Calculated properties

When C<sub>10</sub>H<sub>24</sub>Cu<sub>2</sub>N<sub>4</sub>O<sub>8</sub> (P-1, #2) (2 GPa) is calculated with r2SCAN+D3(BJ) (remark: not the ground state), the net magnetic moment is 0.04 μB/atom.
We ran rev-vdW-DF2 on IrAsO<sub>2</sub>F<sub>6</sub> (Cmmm, #65) and found that its net magnetic moment is 0.20 μB/atom.